First-principles data

Sr3CdO4 in Pm-3m by r2SCAN+rVV10 => shear elastic modulus 62 GPa, elastic modulus 155 GPa
PbInBa2 in Amm2 by r2SCAN+rVV10 => shear elastic modulus 16 GPa, elastic modulus 41 GPa
Sr4GeI4 in C2/m by r2SCAN+rVV10 => shear elastic modulus 12 GPa, elastic modulus 29 GPa
Ni3Si4 in R-3m by r2SCAN => shear elastic modulus 70 GPa, elastic modulus 184 GPa
Pd3Ge in I4/mcm by r2SCAN => shear elastic modulus 48 GPa, elastic modulus 131 GPa
GdCuO3 in R-3c by r2SCAN+U => shear elastic modulus 75 GPa, elastic modulus 198 GPa
Rb4HfO4 in P-1 by r2SCAN => shear elastic modulus 13 GPa, elastic modulus 35 GPa
CuZn3InS5 in C2221 by r2SCAN => shear elastic modulus 32 GPa, elastic modulus 85 GPa
In2AgLa in I4/mmm by r2SCAN => shear elastic modulus 28 GPa, elastic modulus 73 GPa
GaKSb4 in Pnma by r2SCAN => shear elastic modulus 17 GPa, elastic modulus 41 GPa
monoclinic Cr3Te4 by r2SCAN => shear elastic modulus 29 GPa, elastic modulus 73 GPa
BeZn3S4 in I-42m by r2SCAN => shear elastic modulus 42 GPa, elastic modulus 108 GPa
Sn2O3 in R-3 by r2SCAN+rVV10 => shear elastic modulus 24 GPa, elastic modulus 59 GPa
La2MgNiO6 in R-3 by r2SCAN+U => shear elastic modulus 76 GPa, elastic modulus 199 GPa
Os3Co5 in Cmmm by r2SCAN => shear elastic modulus 136 GPa, elastic modulus 348 GPa
Zr2CAs in P6_3/mmc by r2SCAN => shear elastic modulus 107 GPa, elastic modulus 266 GPa
NbCaN2 in R-3m by r2SCAN => shear elastic modulus 147 GPa, elastic modulus 357 GPa
YTiB4 in P6/mmm by r2SCAN => shear elastic modulus 213 GPa, elastic modulus 475 GPa
Sc2GeTe4 in C2/m by r2SCAN+rVV10 => shear elastic modulus 25 GPa, elastic modulus 63 GPa
NiSbAs in P213 by r2SCAN+rVV10 => shear elastic modulus 58 GPa, elastic modulus 150 GPa
Ti3GaC4 in Pm-3m by r2SCAN => shear elastic modulus 149 GPa, elastic modulus 370 GPa
Bi2BaCs in C2/m by r2SCAN => shear elastic modulus 8 GPa, elastic modulus 20 GPa
TbAgRb2Cl6 in Fm-3m by r2SCAN+rVV10 => shear elastic modulus 11 GPa, elastic modulus 29 GPa
ZnNd2Si3 in P6/mmm by r2SCAN => shear elastic modulus 66 GPa, elastic modulus 159 GPa
Nb4CaO6 in P4/mmm by r2SCAN => shear elastic modulus 99 GPa, elastic modulus 255 GPa
AlCdCuTe3 in I-42d by r2SCAN+rVV10 => shear elastic modulus 21 GPa, elastic modulus 55 GPa
BeZnSn2As4 in I-42m by r2SCAN+rVV10 => shear elastic modulus 41 GPa, elastic modulus 102 GPa
KAsO3 in P-1 by r2SCAN => shear elastic modulus 10 GPa, elastic modulus 27 GPa
Ac3TlO6 in Cmc2_1 by r2SCAN => shear elastic modulus 39 GPa, elastic modulus 104 GPa
LiNiSbO4 in Imma by r2SCAN+U => shear elastic modulus 64 GPa, elastic modulus 161 GPa
orthorhombic Zn2BaAs2 by r2SCAN => shear elastic modulus 35 GPa, elastic modulus 87 GPa
PbSi3 in P-4m2 by r2SCAN => shear elastic modulus 44 GPa, elastic modulus 109 GPa